Computed values

According to GGA-PBEsol, Hg2MgCd5Te8 (Pm) has a ΔE_mix vs. R3m HgCd3Te4 and R3m HgMg3Te4 of 0.825 meV per atom.